DFT results

With OFR2, we obtain for triclinic Co₃V₂O₈ [#2] a magnetic moment per atom of 0.69 μ_B/atom.
With DFT-PBEsol, we obtain for rhombohedral BaMgS₂O₈ [#148] an average electron effective mass of 0.49 m_e.
With PET-OMat-S (machine-learned potential), we obtain for Sn2Pb5Si [R3m] a K_0 of 31 GPa.
With DFT (r2SCAN), we obtain for A-type La₂O₃ ([11̄00]–[0001] shear strain: +5.4%) an average nearest-neighbour interatomic distance of 2.427 Å, a smallest first-neighbour distance of lanthanum of 2.364 Å and a largest La–ligand distance in the first coordination shell of 2.827 Å.
Calculations on monoclinic ordered Mg₀.₂₅Zn₀.₇₅S [#12] (fixed MgCd₃S₄ cell) with LC-ωPBE yield a lowest zone-centre optic mode frequency (negative when imaginary) of -98.02 cm^-1.
Calculations on hexagonal ZnWN₂ [#186] with DFT (r2SCAN) yield a cell parameter a of 2.917 Å, a lattice constant c of 11.45 Å, a crystallographic density D_x of 10.91 g/cm³ and an average nearest-neighbour interatomic distance of 1.989 Å.
With DFT (LDA), we obtain for rhombohedral BaPdHgIn [#160] a cell volume per atom of 26.7 Å³ per atom.
Calculations on monoclinic MgCu₂SiSeTe₃ [#8] (biaxial ε_∥ = +1.5%, (001) plane) with hybrid DFT (HSE06) yield a lowest zone-centre optic mode frequency (negative when imaginary) of 52.86 cm^-1.
With WC, we obtain for Ba3InO5 [I4/mcm] (remark: doubtful: it includes the strain energy of another functional's geometry) a heat of formation of -2.27 eV per atom.
With hybrid DFT (HSE06), we obtain for orthorhombic VPd₂ [#63] (remark: doubtful) a heat of formation of -0.46 eV per atom.
Calculations on Zr2FeRh [P4/mmm] with PBEsol+DMFT yield a computed energy band gap of 0.00 eV.
Calculations on orthorhombic Be₂AsN₃ [#36] (at 10 GPa) with DFT (r2SCAN) yield a computed lowest direct band-gap energy E_dir of 4.743 eV.
Calculations on WRuCo2 [I-4m2] with DFT (LDA) yield a mean density of states in a window of roughly ±0.2 eV centred on E_F of 1.326 states/eV per atom, an average Fermi velocity of 2.468 10⁵ m/s, a spin polarization P close to the Fermi level of 2.54 % and a maximum site-projected spin moment of 0.592 μ_B.
With DFT (LDA), we obtain for tetragonal AgCuCdSiSe₄ [#82] a heat of formation of -0.33 eV per atom.
With r2SCAN+D3(BJ)-ATM, we obtain for monoclinic Cu₂Al₂SeSTe₂ [#5] a heat of formation of -0.60 eV per atom.
Calculations on orthorhombic Au₃Ag [#25] with DFT-PBEsol yield a cell volume per atom of 16.9 Å³ per atom.
With DFT-PBEsol, we obtain for AgIO4 [I41/a] a mean density of states in a window of roughly ±0.4 eV centred on E_F of 0.453 states/eV per atom, a G_VRH of 12.62 GPa, a Young's modulus E in the Hill approximation of 35.31 GPa, an elastic tensor component C11 of 91.69 GPa, an elastic tensor component C12 of 51.47 GPa and an elastic tensor component C13 of 46.75 GPa.
With mBJ, we obtain for cubic RhPSe [#198] a computed energy band gap of 1.54 eV.
Calculations on tetragonal InSc₂Zr [#123] with PET-MAD-S 1.6 (machine-learned potential) (remark: without LO-TO splitting) yield a highest optical phonon frequency at Γ of 192 cm^-1.
With DFT (r2SCAN), we obtain for tetragonal RuCu [#129] a phonon contribution to the basal-plane electrical resistivity at 300 K of 8.019 μΩ·cm, a c-axis electron-phonon resistivity at 300 K of 15.37 μΩ·cm, an electron-phonon coupling strength λ of 0.364 and an electron mean free path at 300 K of 7.469 nm.
Calculations on K2HfF4BrCl [Cm] (at 3 GPa) with DFT (r2SCAN) yield a cell volume per atom of 19.0 Å³ per atom.
With DFT (r2SCAN), we obtain for orthorhombic In₄S₄TeSe [#44] ([010]–[001] shear strain: +4.5%) a lowest zone-centre optic mode frequency (negative when imaginary) of 35.17 cm^-1, an orientationally averaged electronic relative permittivity ε_r,∞ of 4.977 and a directionally averaged long-wavelength refractive index of 2.231.
Calculations on CsInCl2 [R-3m] with DFT-PBEsol yield a heat of formation of -1.38 eV per atom.
Calculations on rhombohedral MgCdHg₃Te₅ [#160] with r2SCAN+rVV10 (remark: doubtful: it includes the strain energy of another functional's geometry) yield a heat of formation of -0.39 eV per atom.
Calculations on cubic MgHfCoGa [#216] (fixed MgHfRhGa cell) with SevenNet-l3i5 (machine-learned potential) (remark: without LO-TO splitting) yield a highest optical phonon frequency at Γ of 208 cm^-1.
Calculations on orthorhombic Ti₄N₃ [#65] with GFN1-xTB (tight binding) yield a cell volume per atom of 10.5 Å³ per atom.
With PET-MAD-S 1.6 (machine-learned potential), we obtain for rutile-type ZrO2 [P42/mnm] (+3% biaxial strain in the (001) plane, other dimensions held) a total energy per atom referenced to zero strain of 28.33 meV atom⁻¹ and an average in-plane stress (σ_xx + σ_yy)/2 (tensile > 0) of 10.90 GPa.
Calculations on tetragonal CsK₂AgO₂ [#139] with DFT-PBEsol yield a directionally averaged long-wavelength refractive index of 1.935.
With AM05, we obtain for HfSe2 [Pca21] (remark: doubtful: it includes the strain energy of another functional's geometry) a heat of formation of -1.16 eV per atom.
With DFT-PBEsol, we obtain for cubic WFeCoSi [#216] a magnetic moment per atom of 0.60 μ_B/atom.
Calculations on Ni2GeO4 [Fd-3m] (at 4 GPa) with DFT-PBEsol yield a lowest zone-centre optic mode frequency (negative when imaginary) of 165.2 cm^-1.
With DFT (r2SCAN), we obtain for cubic Mg₃InN [#221] a K_0 of 78 GPa.